PtTi2 (Immm, no. 71)
functional: GGA-PBE
density of states within about 0.4 eV of the Fermi level: 1.489 states/eV per atom
highest zone-centre vibration of the computed cell: 241.0 cm⁻¹

SrYCoO4 (Cmcm, no. 63), Amm2 ordering, 78% unlike pairs
functional: GGA-PBEsol
density of states within about 0.4 eV of the Fermi level: 0.373 states/eV per atom
spin polarisation near the Fermi level: -52.38 %
largest spin moment on one atom: 0.761 μB
energy relative to the I4mm order: 43.57 meV/atom

HfW3C2 (P63/mmc)
functional: DFT-LDA
density of states within about 0.4 eV of the Fermi level: 0.727 states/eV per atom

Pb6C5 (C2/m, no. 12)
functional: DFT-LDA
density of states within about 0.4 eV of the Fermi level: 0.442 states/eV per atom